First-principles data

| Formula | Case | Functional | Remark | Transition level above valence band of amorphous ZrO2 (+2/+1) [eV] |
|---|---|---|---|---|
| near-interface oxygen vacancy in a-ZrO2/a-Al2O3 | interface 2, depth 4.1 Å into a-ZrO2, 3 zirconium neighbors | TASK | one site in one model; a metastable level in HSE06; not converged with the cell's size; a lower structure may be missing; the same calculation in HSE06 missed its lab check | 3.56 |